antiparallel 2L PtS2 at the AbC AcB → AbC BaC sliding midpoint (stacking order: bottom → top, anions: uppercase, doping: symmetric dual gate, carrier temperature: 300 K, geometry: fixed) was studied in LDA (remark: not checked against measurements), where its electronic free energy relative to AbC AcB stacking with 3×10¹³ electrons per cm² equals 28.57 meV per unit cell.